DFT results

According to MACE-MPA-0+D3(BJ) (machine-learned potential), a two-dimensional (2D) nanosheet of In2SeS (space group No. 164) (1L) has a formation energy per atom of -0.49 eV atom⁻¹.